Q: What does LDA on r²SCAN+rVV10 geometries give for a free-standing (001) film of 6 cation layers cut from monoclinic (P21/c) ZrO2 (2×1 cell, bare, doped with 1 Ti for Zr per 54 Å² cell, dopants in the second cation layer) (remark: not checked against measurements)?
A: The solution energy (taking up rutile TiO2 and giving off monoclinic ZrO2) is 0.171 eV per Ti and the change on doping in the vacuum-level step (face near the dopants minus far face) is 0.02 eV.